{"formula": "ZnInGaO4", "sg": "R3m", "case": "interstitial Li, ordered model, charge +1, no free-carrier scattering, 1e20 defects/cm³, 300 K, relaxation-time approximation", "xc": "HSE06 (partly with r2SCAN force constants) + T-matrix and Boltzmann transport", "remark": "the same calculation in r2SCAN missed its lab check on dopants that give free carriers; the defect's scattering is probably a little low; the real, disordered material conducts heat much less well", "frequency below which phonons contribute 50% of κ_L [THz]": 1.6, "phonon mean free path at 50% cumulative thermal conductivity [nm]": 230}
{"formula": "m-HfO₂(1̄11), initially bare, θ(HCl) = 10.7 nm⁻²", "case": "removal of one surface atom as H2O(g), surface unit cell of 1.31 nm²", "xc": "rev-vdW-DF2//r2SCAN+rVV10", "remark": "not checked against measurements; a rebuilt layer, which a real surface needn't reach; an upper bound", "energy cost of removal at the easiest site found, with any ligands abstracted from the surface [eV]": 0.86}
{"formula": "sulfur on Al sites in the RuAl(110) / Ti-terminated TiN(111) coincidence interface", "case": "solute on an Al site 1.3 Å from the interface, one per 1.64 nm², 13:21 cell match, 11.3° rotation, TiN strain 1.7% and -1.2%", "xc": "r²SCAN", "remark": "not checked against measurements; an idealized interface, with no sites tried inside the TiN", "E_seg vs. substitutional solute in bulk RuAl (E_seg < 0: segregation favored) [eV]": -0.47}
{"formula": "Si", "case": "Se-vacancy complex (Vac_Si–Se_Si), charge +1, spin 1/2, about Cs symmetry, nucleus: Si with 4 Si at 2.35 to 2.36 Å, 5.89 Å from the atom with the most spin", "xc": "r2SCAN on HSE06 geometries", "remark": "the isotropic part lacks core polarization", "isotropic HFCC of ²⁹Si [MHz]": -12.3, "anisotropic ²⁹Si hyperfine constant b (A∥ = a + 2b) [MHz]": -1.82}
{"formula": "first intermediate in the aqueous cleavage of the Si-O bond of Si(OH)F2-OSi(OH)3 (a cluster model of SiO2) by F⁻", "case": "3 further explicit waters, etchant at 1 mol/L, associative path; at this point: adduct", "xc": "ωB97M-V/SMD//B3LYP-D4", "Wiberg bond index of the Si–O bond to the leaving group": 0.69, "IAO partial charge of the central Si [e]": 2.00, "IAO partial charge of the leaving oxygen atom [e]": -1.03}
{"formula": "gas-phase reaction Si(CH3)3(N(C(CH3)(NCH3))(CH3)) → Si(CH3)3(N(C(CH3)(N))(CH3)) + CH3", "xc": "PBE0-D3(BJ)", "reaction enthalpy at 298 K [kJ mol⁻¹]": 315.4, "reaction entropy at 298 K and 1 bar [J/(mol K)]": 163}
{"formula": "HfSiO4", "sg": "I41/amd", "case": "B on Si's site, charge +1, spin 1, about C2v symmetry, nucleus: Si with 4 O at 1.62 to 1.63 Å, 3.53 Å from the atom with the most spin, mean of 2 alike", "xc": "r2SCAN on HSE06 geometries", "remark": "a lower, rearranged state exists", "Voronoi atomic spin population ρ [electrons]": -0.001}
{"formula": "O(2×2)/Ru(0001) surface with hcp-site O at 1/4 ML coverage", "case": "B atom (in BH2; bonded to 2 H, and to O and 3 Ru of the surface) of reacted BH3 (split into BH2 (on O and Ru) and H (on Ru)), surface concentration Γ = 0.99 nm⁻²", "xc": "RPBE ΔSCF on r2SCAN+rVV10 geometries", "remark": "not checked against measurements; other products may be lower", "XPS chemical shift of B 1s vs. B bonded to 3 H in BH₃(g) (adsorbate-free surface work function added) [eV]": -3.26}
{"formula": "amorphous In-Ga-Zn oxide (In:Ga:Zn = 2:1:3)", "case": "O atom (neighbours Ga at 1.85 Å (which has 3 O), Zn at 1.90 Å (3 O), Zn at 1.97 Å (4 O); 3.13 Å from the defect) at an O vacancy (charge +1; the missing O was bonded to 1 Ga and 2 Zn; nearest metals Ga at 1.7 Å, Zn at 2.0 Å, Zn at 2.1 Å, Zn at 3.0 Å and Ga at 3.5 Å)", "xc": "LAK on r2SCAN geometries", "remark": "a learned potential made the glass; this form is never the stable one in HSE06", "s contribution to the local spin moment in the PAW sphere [electrons]": 0.005, "p contribution to the atom's net spin in its projector augmented-wave (PAW) sphere [electrons]": 0.064}
{"formula": "Sr-substituted wurtzite ZnO (16.7% cation-site substitution)", "case": "stress-free, Zn₄₀Sr₈O₄₈ SQS supercell, one configuration", "xc": "PBEsol", "remark": "not checked against measurements", "electromechanical coupling factor kt² [%]": 9.6}
{"formula": "adsorbed S atom on suspended single-layer penta-PdS₂", "xc": "HSE06", "remark": "not checked against measurements", "binding energy of the free neutral atom to the sheet (positive if bound) [eV]": 1.98}
{"formula": "unsupported (010) nanosheet comprising 6 cationic layers of m-ZrO₂ (P21/c)", "case": "2 NH₃ adsorbed on each surface per 27 Å² cell", "xc": "one-shot HSE06 on r2SCAN+rVV10 orbitals and geometries", "remark": "not checked against measurements; sensitive to the arrangement of H; the k-mesh can miss a band edge", "EA (bulk band edge, mean of both faces) [eV]": 0.24}
{"formula": "gaseous XeF3⁻", "case": "singlet, anion of: xenon trifluoride", "xc": "ωB97X-D3(BJ)", "Xe partial atomic charge (Hirshfeld) [e]": 0.44, "minimum Hirshfeld atomic charge q(F) [e]": -0.70, "maximum F partial atomic charge (Hirshfeld) [e]": -0.33}
{"formula": "lone F ad-atom on Ni(111)", "xc": "r2SCAN+rVV10", "remark": "not checked against measurements", "energy change on adsorbing an isolated atom on the surface (negative if bound) [eV]": -4.346}
{"formula": "the aqueous cleavage of the Si-B bond of SiH2(OH)-BH3⁻ (a cluster model of boron-doped silicon) by OH⁻", "case": "3 further explicit waters, etchant at 1 mol/L, direct path with no adduct", "xc": "ωB97M-V/C-PCM//B3LYP-D4", "remark": "this method missed its lab check; continuum solvation is poor at so high a charge", "relative Gibbs energy of the pre-reactive complex (25 °C, separated reactants as zero) [kJ mol⁻¹]": 25.6, "Gibbs free energy change from the isolated reactants to the first transition state, which involves hydrogen transfer, at 25 °C [kJ mol⁻¹]": 164.3, "G_rel (intermediate, scissile bond intact, 25 °C, zero at separated reactants) [kJ mol⁻¹]": 77.7, "Gibbs energy of the second transition state relative to the separated reactants (Si-O forms, Si-B breaks and H transfer, 25 °C) [kJ/mol]": 90.2, "Gibbs free energy of the product complex relative to the separated reactants at 25 °C [kJ mol⁻¹]": -97.4}
{"formula": "B-substituted hexagonal MoSi₂(101̄1) (one Mo site, 2.4 Å below the Si-terminated surface)", "case": "B displaced from the lattice site after relaxation", "xc": "BEEF-vdW on rescaled rev-vdW-DF2 geometries", "remark": "the same calculation in rev-vdW-DF2 missed its lab check on pure metals; metastable, as the impurity lies lower away from the site; reference state: metastable, as the impurity lies lower away from the site", "solute segregation energy (zero at the corresponding site 4.6 Å deep, negative where this site is more stable) [eV]": -0.85}
{"formula": "non-crystalline In₂O₃", "case": "O atom (bonded to 4 In; 3.62 Å from the defect) at interstitial H (charge +1; as a hydroxyl; nearest metals In at 2.7 Å, In at 2.7 Å, In at 2.8 Å, In at 3.1 Å and In at 3.3 Å)", "xc": "HSE06 on r2SCAN geometries", "remark": "such values missed their lab check; a learned potential made the glass; includes a lasting rearrangement of the glass", "oxygen-17 quadrupolar coupling C_Q [MHz]": -2.34}
{"formula": "interstitial O in amorphous In-Zn-O with an In/Zn atomic ratio of 1/2", "case": "at a site where it rests at charge 0 as a peroxide ion, with O bonded to Zn at 1.95 Å, Zn at 2.30 Å, In at 2.31 Å, and O bonded to Zn at 1.93 Å, Zn at 2.11 Å, Zn at 2.41 Å", "xc": "HSE06 (relaxed in HSE06)", "remark": "a learned potential made the glass; not checked against measurements, and a related check on crystals missed; one site in one model", "(0/-) charge transition level below the CBM [eV]": 0.29, "(-/2-) charge transition level below the CBM [eV]": 0.84, "(0/2-) charge transition level above the VBM [eV]": 1.51, "(0/-) charge transition level above the VBM [eV]": 1.78, "(-/2-) charge transition level above the VBM [eV]": 1.23}
{"formula": "single gas-phase pair of neutral Si and P atoms", "case": "lowest-lying state found, taken as positive with the positive pole at P", "xc": "scalar-relativistic r2SCAN", "dipole moment at a separation of 0.4 Å [D]": 0.11, "dipole moment at a separation of 0.45 Å [D]": -0.40, "dipole moment at a separation of 0.5 Å [D]": -0.14, "dipole moment at a separation of 0.6 Å [D]": -0.13, "dipole moment at a separation of 0.7 Å [D]": -0.08, "dipole moment at a separation of 0.8 Å [D]": 0.00}
{"formula": "gas-phase dissociative electron attachment e⁻ + InMePh → InPh⁻ + CH3", "xc": "ωB97M-V//ωB97X-D3(BJ)", "remark": "not checked against measurements", "thermochemical threshold at 0 K [eV]": 0.70}
{"formula": "initially bare NiAl(110), after adsorbing 13.0 H per nm²", "case": "reaction 1/2 H2(g) → H(surface), 0.92 nm² cell", "xc": "rev-vdW-DF2//r2SCAN+rVV10", "remark": "r2SCAN+rVV10 missed its lab check", "coverage-averaged reaction energy, 0 → this coverage [eV]": -0.16, "interval-averaged reaction energy (coverage from 8.7/nm² to the current coverage) [eV]": -0.02}
{"formula": "Be,O-codoped wurtzite Al₀.₆₇Sc₀.₃₃N with 2.08% of the cation sites occupied by Be and 2.08% of the anion sites by O", "case": "stress-free, Al₃₁Sc₁₆BeN₄₇O SQS supercell, one configuration", "xc": "r2SCAN+rVV10", "CN_eff(N)": 3.8, "mean bond distance of N to its bonded neighbours [Å]": 1.937, "CN_eff(O)": 3.2, "mean bond distance of O to its bonded neighbours [Å]": 2.013}
{"formula": "Mg at the Σ5 (210)[001] symmetric tilt grain boundary in fcc Cu", "case": "substituting for Cu, 3.5 solute atoms per nm²", "xc": "PBEsol + Landauer transport", "remark": "the same calculation in r2SCAN missed its lab check on pure metals' clean boundaries; may not be converged", "change in specific resistance relative to the clean grain boundary [fΩ m²]": 0.042, "area-specific resistance [fΩ m²]": 0.181, "mean electron reflectance [%]": 17.3, "areal Landauer conductance [×10¹⁵ S/m²]": 0.9585}
{"formula": "gaseous IrOCl3⁺", "case": "cation of: trichlorooxoiridium", "xc": "ωB97M-V//ωB97X-D3(BJ)", "multiplicity of the electronic ground state": 2}
{"formula": "amorphous In-Ga-Zn-O (In:Ga:Zn = 1:3:6)", "case": "H atom (neighbours Zn at 1.73 Å (which has 3 O), Ga at 1.85 Å (3 O); nearest O at 2.55 and 2.77 Å) at an O vacancy holding one H (charge 0; as H on metal; the missing O was bonded to 1 Ga and 3 Zn; nearest metals Ga at 1.8 Å, Zn at 1.9 Å, Zn at 2.4 Å, Zn at 2.7 Å and Ga at 2.9 Å)", "xc": "LAK on r2SCAN geometries", "remark": "not checked against measurements; a learned potential made the glass; it may ionize in a larger cell; this form is never the stable one in HSE06", "isotropic ¹H HFCC [MHz]": 73.7, "smallest-magnitude principal value of the ¹H hyperfine tensor [MHz]": 67.5, "¹H A-tensor principal value (middle by absolute value) [MHz]": 68.4, "¹H A-tensor principal value (largest by absolute value) [MHz]": 85.2}
{"formula": "anti-NiAs-type RhB", "xc": "PBEsol", "remark": "not checked against measurements", "squared Drude plasma frequency (ħω_p)² along a [eV²]": 20.6, "square of the intraband plasma energy along the c axis [eV²]": 28.2}
{"formula": "4H-SiC(0001), with one H on each top Si atom", "case": "bis(cyclopentadienyl)ruthenium adsorbed, 0.98 nm² cell", "xc": "transition-state theory on ωB97M-V//r2SCAN+rVV10", "remark": "not checked against measurements; on the hexagonally stacked one of this polytype's two terraces", "log10 k_des (k_des in s⁻¹) for desorption of the intact molecule at 150 °C": 11.3, "log10 k_des (k_des in s⁻¹) for desorption of the intact molecule at 250 °C": 12.2, "log10 k_des (k_des in s⁻¹) for desorption of the intact molecule at 350 °C": 12.8}
{"formula": "cubic ScNi₂In", "sg": "#225", "xc": "PBEsol", "remark": "not checked against measurements", "A_FS (sum of spin-up and spin-down) [Å⁻²]": 33.7, "average carrier speed at the Fermi level [×10⁵ m/s]": 5.25, "Fermi-level DOS per atom [states/(eV atom)]": 0.601}
{"formula": "near-interface trivalent silicon (two Si back bonds, one O back bond), Al₂O₃ on Si(001)", "case": "0.6 Å into the Si from interface 1, the upper (001) face of Si against Al2O3, total charge 0, reaction: Si• + HCl → Si-Cl + H", "xc": "LC-ωPBE", "remark": "one path at one site in one model; the released atom ends up bonded, not free; not checked against measurements", "energy of the reaction-path starting point relative to the neutral dangling bond and HCl at infinite separation [eV]": 1.46, "E(separated products) − E(separated reactants) [eV]": 0.90}
{"formula": "hexagonal VSi₂", "sg": "#180", "case": "P substituting for Si (P_Si)", "xc": "PBEsol", "remark": "not checked against measurements", "defect formation energy relative to the lowest-energy P site at the V-rich limit where a native defect becomes spontaneous [eV]": 0.00, "defect formation energy relative to the lowest-energy P site at the Si-rich limit where a native defect becomes spontaneous [eV]": 0.00, "defect formation energy relative to the lowest-energy P site, with chemical potentials halfway between their extremes [eV]": 0.00}
{"formula": "amorphous Al₂O₃ surface with 7.2 OH nm⁻²", "case": "etch step HF(g) → F (on 1 Al) + H (on 1 O) (HF splitting its H-F bond, starting over Al and O), surface unit cell of 1.11 nm²", "xc": "ωB97M-V//r2SCAN+rVV10", "remark": "not checked against measurements; one patch of a glass that a learned potential made; the surface is metastable, as it has a lower form", "pre-reaction adsorption energy, negative for a bound state [eV]": -0.90, "ΔE from the separated reactants to the product [eV]": -1.01, "reaction energy ΔE for the same dissociation step (most stable product found relative to the isolated reactants, possibly bonded differently than in the equation) [eV]": -1.29}
{"formula": "beta-Si3N4", "sg": "P63/m", "case": "O on N's site, on the 2c site with 3 Si neighbours at a mean 1.73 Å", "xc": "DD-RSH-CAM", "remark": "this method missed its lab check", "most positive stable charge [e]": 1, "lowest stable net charge [e]": -1}